Simulation summary

MgHg2Hf3Ti3Ag3 (space group Cmm2) | MACE-MPA-0 (machine-learned potential) | shear modulus (Hill average) 35.14 GPa | Young's modulus (Hill average) 92.53 GPa | highest zone-centre vibration of the computed cell 221.3 cm⁻¹ | energy of mixing from MgHfTiAg and HgHfTiAg in the P4mm structure -25.12 meV/atom | Poisson's ratio (Hill average) 0.317 | longitudinal speed of sound in a polycrystal 3.602 km/s
CdZn2STe2 (space group P3m1) | Stillinger-Weber (force field) | shear modulus (Hill average) 26.89 GPa | Young's modulus (Hill average) 70.09 GPa | elastic constant C11 97.22 GPa | elastic constant C12 40.97 GPa | elastic constant C13 38.98 GPa | elastic constant C33 102.1 GPa
In3Sn (space group I4/mmm) | MACE-MPA-0 (machine-learned potential) (remark: doubtful: it relaxed to a cell whose proportions differ from the given one's by over 8%) | shear modulus (Hill average) 4.06 GPa | Young's modulus (Hill average) 11.71 GPa | elastic constant C11 34.82 GPa | elastic constant C12 32.08 GPa | elastic constant C13 32.95 GPa | elastic constant C33 36.65 GPa
potassium manganese chloride (space group P4/mbm) | DFT (PBEsol) (remark: not the ground state) | shear modulus (Hill average) 16.70 GPa | Young's modulus (Hill average) 43.48 GPa | elastic constant C11 51.70 GPa | elastic constant C12 23.53 GPa | elastic constant C13 28.88 GPa | elastic constant C33 67.34 GPa
ordered Mg0.5Zn0.5SiO3 (space group C2/c) | SevenNet-l3i5 (machine-learned potential) | shear modulus (Hill average) 57.40 GPa | Young's modulus (Hill average) 141.2 GPa | Poisson's ratio (Hill average) 0.229 | longitudinal speed of sound in a polycrystal 6.817 km/s | transverse speed of sound in a polycrystal 4.040 km/s | elastic Debye temperature 591.6 K
HfNb2B4 (space group Immm) | PET-OMAD-S (machine-learned potential) | shear modulus (Hill average) 182.2 GPa | Young's modulus (Hill average) 433.8 GPa | Poisson's ratio (Hill average) 0.190 | longitudinal speed of sound in a polycrystal 7.220 km/s | transverse speed of sound in a polycrystal 4.465 km/s | elastic Debye temperature 667.9 K
In3Al2GaP6 (space group Cm) | DFT (PBEsol) | shear modulus (Hill average) 38.79 GPa | Young's modulus (Hill average) 99.41 GPa | highest zone-centre vibration of the computed cell 422.8 cm⁻¹ | energy of mixing from InGaP2 and InAlP2 in the Cm structure 0.600 meV/atom | Poisson's ratio (Hill average) 0.281 | Vickers hardness (empirical estimate) 5.857 GPa
MnFeCo20Ni2 (space group Amm2) | PET-OMat-S (machine-learned potential) | shear modulus (Hill average) 92.11 GPa | Young's modulus (Hill average) 215.1 GPa | highest zone-centre vibration of the computed cell 281.9 cm⁻¹ | energy of mixing from FeCo10Ni and MnCo10Ni in the Pmm2 structure 4.355 meV/atom | Poisson's ratio (Hill average) 0.167 | longitudinal speed of sound in a polycrystal 5.066 km/s
Cs2PdH4 (space group I4/mmm) | SevenNet-l3i5 (machine-learned potential) | shear modulus (Hill average) 4.05 GPa | Young's modulus (Hill average) 10.70 GPa | elastic constant C11 14.43 GPa | elastic constant C12 7.86 GPa | elastic constant C13 6.16 GPa | elastic constant C33 21.49 GPa
Ga5N2As2Sb (space group R3m) | DFT (PBEsol) | shear modulus (Hill average) 39.51 GPa | Young's modulus (Hill average) 101.8 GPa | elastic constant C11 129.5 GPa | elastic constant C12 54.00 GPa | elastic constant C13 43.66 GPa | elastic constant C33 185.6 GPa
RuIrO4 (space group Cmmm) | SevenNet-l3i5 (machine-learned potential) | shear modulus (Hill average) 73.59 GPa | Young's modulus (Hill average) 201.4 GPa | Poisson's ratio (Hill average) 0.369 | longitudinal speed of sound in a polycrystal 6.258 km/s | transverse speed of sound in a polycrystal 2.855 km/s | elastic Debye temperature 431.4 K
Fe3Ni3Pd2 (space group Cmmm) | PET-OMat-S (machine-learned potential) | shear modulus (Hill average) 79.27 GPa | Young's modulus (Hill average) 204.2 GPa | highest zone-centre vibration of the computed cell 261.6 cm⁻¹ | energy of mixing from Fe3Pd5 and Fe3Ni5 in the Cmmm structure 27.59 meV/atom | Poisson's ratio (Hill average) 0.288 | longitudinal speed of sound in a polycrystal 5.350 km/s
TaNbS5 (space group C2) | PET-OMAD-S (machine-learned potential) | shear modulus (Hill average) 29.36 GPa | Young's modulus (Hill average) 70.95 GPa | highest zone-centre vibration of the computed cell 442.9 cm⁻¹ | energy of mixing from Ta2S5 and Nb2S5 in the C2/c structure -0.947 meV/atom | Poisson's ratio (Hill average) 0.208 | longitudinal speed of sound in a polycrystal 3.966 km/s
Zr2CoGa (space group P21/m) | PET-OMat-S (machine-learned potential) (remark: doubtful: it relaxed to a cell whose proportions differ from the given one's by over 8%) | shear modulus (Hill average) 40.07 GPa | Young's modulus (Hill average) 108.0 GPa | Poisson's ratio (Hill average) 0.348 | longitudinal speed of sound in a polycrystal 4.898 km/s | transverse speed of sound in a polycrystal 2.364 km/s | elastic Debye temperature 301.8 K
chalcopyrite silver aluminum selenide | r2SCAN meta-GGA | shear modulus (Hill average) 17.70 GPa | Young's modulus (Hill average) 48.31 GPa | elastic constant C11 78.90 GPa | elastic constant C12 51.40 GPa | elastic constant C13 51.96 GPa | elastic constant C33 69.89 GPa
CaRuB (space group P4/nmm) | PET-OMat-S (machine-learned potential) | shear modulus (Hill average) 41.78 GPa | Young's modulus (Hill average) 94.49 GPa | elastic constant C11 141.2 GPa | elastic constant C12 16.85 GPa | elastic constant C13 9.52 GPa | elastic constant C33 61.21 GPa